Compound & Space group & System & Theory & Remark & Result \\
\hline
orthorhombic PtGe(010) surface & - & film 7.4 angstroms in thickness & DFT (PBEsol) & - & work function φ 4.81 eV \\
AlB2 & - & (11-20) film, about 8 Å thick, with Mn for the outermost Al & DFT-LDA & - & average DOS within approximately ±0.2 eV of the Fermi level 0.351 states/eV per atom; DOS spin polarization near E_F -9.40 %; largest single-site spin moment (m_max) 2.033 μB \\
GeBi₂Te₄ & - & neutral Ge vacancy (V(Ge)) in a sheet, +1% in-plane biaxial strain, 28-atom supercell & DFT (PBEsol) & - & z_max − z_min of the atomic positions 10.71 Å; average outward displacement of the defect's nearest neighbors -0.089 Å; maximum host-atom displacement 0.352 Å \\
CSi₃(112̄0) surface & P3m1 & film 6.8 angstroms in thickness & PET-OMAD-S (machine-learned potential) & - & E_surf 0.86 J m-2 \\
Ta₂LiNaO₆ & R3 & - & MACE-MPA-0 (machine-learned potential) & - & single-crystal elastic constant C44 19.71 GPa; highest Γ-point phonon frequency of the simulation cell 791.8 1/cm; ν_VRH 0.281; longitudinal sound speed in the polycrystalline material 4.298 km s⁻¹; S-wave velocity of the polycrystalline material 2.372 km s⁻¹; θ_D from elastic constants 338.8 K \\
CuNaCl₂ & P3m1 & - & r²SCAN+D3(BJ) & - & lowest q = 0 optical phonon frequency ν_opt (minus sign if imaginary) 24.01 1/cm \\
NbTiSi₄(110) surface & F222 & film 6.2 angstroms in thickness & DFT (PBEsol) & - & E_surf 2.68 J m-2 \\
Mo₄SSe₇ & Pm & neutral antisite S on the Se sublattice (S(Se)) (site 4 of 7), 24-atom host supercell, chemical potentials taken from the elemental phases & revTPSS & doubtful: it includes the strain energy of another functional's geometry & E_f -0.25 eV \\
TiBa₃O₅ & I4/mcm & neutral Ba vacancy (V(Ba)) (10-fold site), 36-atom supercell & LAK & - & calculated width of the largest electronic gap close to E_F 3.764 eV; calculated energy gap between occupied and unoccupied states 0.000 eV \\
GaAl5N4As2 & P3m1 & C substituting for N (site 1 of 4), 1 in 16 & DFT (PBE) & - & lattice parameter a 3.391 Å; c lattice constant 17.34 Å; doped-site bond distance d_avg, averaged over the 4 nearest neighbours 1.977 Å; change in average atomic volume 0.199 % \\
CdBe4S3Se2 & R3m & (11-20) surface, 5.4 Å film & r2SCAN meta-GGA & - & IP 6.43 eV \\
MoWSe₂Te₂ & P3m1 & - & B3LYP & - & calculated width of the largest electronic gap close to E_F 1.330 eV; calculated energy gap between occupied and unoccupied states 1.330 eV \\